Computed values

rhombohedral USmO₄ in R3̄m, #166 by r2SCAN+U → conduction-band effective mass 14.00 m0
BaLaMnSe3 in Cmcm by r2SCAN+rVV10 → PDOS(E_F) of barium 5d orbitals per eV per atom of Ba 0.35, PDOS(E_F) of lanthanum 5d orbitals per eV per atom of La 0.79, PDOS(E_F) of lanthanum 4f orbitals per eV per atom of La 0.11, PDOS(E_F) of manganese 3d orbitals per eV per atom of Mn 0.90, PDOS(E_F) of selenium 4p orbitals per eV per atom of Se 0.044
monoclinic LiRhS₂O₈ in C2/m, #12 by r2SCAN shifted to the HSE06 gap → refractive index in the long-wavelength limit 1.85, high-frequency dielectric constant ε_∞ 3.41, n(589 nm) 1.89, double refraction at long wavelengths 0.044, Δn at 589 nm 0.055, Abbe coefficient 28
LiRaVF6 in C2 by r2SCAN+U → electron effective mass for density of states calculations 29 m0, effective DOS N_c (T = 300 K) 4e+21 cm^-3, energy distance to the next-lowest conduction band with the same spin orientation 1.89 eV, separation between the spin-up and spin-down conduction band minima 1.25 eV, m*_DOS,h 23 m0, effective valence band density of states (300 K) 2.8e+21 cm^-3